DFT results

tetragonal Be₂CaN₂ (I4/mcm, no. 140) by PBE => density 2.68 g/cm³, energy above competing phases -82 meV/atom, cohesive energy 5.07 eV/atom
Rb2AgI (R-3m) by r2SCAN+rVV10 => density 3.56 g/cm³, energy above competing phases 152 meV/atom, cohesive energy 2.27 eV/atom
tetragonal Mo₂LuSi₂ (I4/mmm, no. 139) by PBE => density 8.14 g/cm³, energy above competing phases 172 meV/atom, cohesive energy 5.63 eV/atom, states at Fermi level 0.91 per eV per atom
Li2AlB (F-43m) by PBE => density 2.00 g/cm³, energy above competing phases 279 meV/atom, cohesive energy 3.15 eV/atom
Bi2O2S (P-3m1) by r2SCAN+rVV10 => density 8.76 g/cm³, energy above competing phases 48 meV/atom, cohesive energy 3.84 eV/atom
tetragonal HfAg₂Cs₂Te₄ (P4₂/mcm, no. 132), non-spin-polarized by PBE => density 5.63 g/cm³, cohesive energy 3.29 eV/atom
monoclinic SnLi₂O₃ (C2/m, no. 12) by r2SCAN+rVV10 => density 5.09 g/cm³, energy above competing phases 6 meV/atom, cohesive energy 4.65 eV/atom; vs experiment: SnLi2O3 (β, C2/c): density = 4.98 g/cm³ (single crystal, X-ray density, X-ray diffraction)
LiMg(SO4)F (P-1) by r2SCAN => density 2.77 g/cm³, energy above competing phases 2 meV/atom, cohesive energy 4.72 eV/atom
trigonal CrSeCl (P3m1, no. 156) by r2SCAN => density 4.05 g/cm³, energy above competing phases -19 meV/atom, cohesive energy 3.60 eV/atom
rhombohedral LiOCN (R3m, no. 160) by PBE => density 1.78 g/cm³, energy above competing phases 117 meV/atom, cohesive energy 5.45 eV/atom
monoclinic Cr₃KO₆ (P2/m, no. 10) by r2SCAN+U => density 3.78 g/cm³, energy above competing phases 115 meV/atom, states at Fermi level 0.22 per eV per atom
hexagonal close-packed Ti by PBE => density 4.57 g/cm³, energy above competing phases 5 meV/atom, cohesive energy 5.28 eV/atom, states at Fermi level 0.97 per eV per atom; vs experiment: density = 4.5 g/cm³ (wire), cohesive energy = 112.5 kcal/mol (298 K)